ScIn$_3$AlN$_5$ in R3m / r2SCAN+D3(BJ) / electron effective mass m*: 0.16 m_e
PB$_3$O$_6$ in C2 / DFT (PBEsol) / electron effective mass m*: 1.61 m_e
Bi$_4$As$_2$Se$_3$ in P-3m1 / optB86b-vdW / electron effective mass m*: 0.09 m_e
MgCdSeS in I4$_1$md / vdW-DF2 (remark: doubtful: the gap is so narrow that the bands may be inverted) / electron effective mass m*: 0.23 m_e
NaAgGa$_2$S$_4$ in I-42m / DFT (PBEsol) / electron effective mass m*: 0.20 m_e
Sr$_2$Mg$_2$SeS$_3$ in Pmm2 / MS1 / electron effective mass m*: 0.48 m_e
Rb$_2$LaYTe$_4$ in P2/m / r2SCAN+D3(BJ)-ATM (remark: doubtful) / electron effective mass m*: 0.53 m_e
PdPbF$_6$ in R-3 / SG4 / electron effective mass m*: 1.37 m_e